Computed values

monoclinic W2V2S5Te3 [Pm] | r2SCAN | density of states within about 0.4 eV of the Fermi energy 0.502 states/eV per atom
tetragonal CrRh6Ag [P4/mmm] | r2SCAN | lowest zone-center optical phonon frequency (negative if imaginary) 112.1 cm⁻¹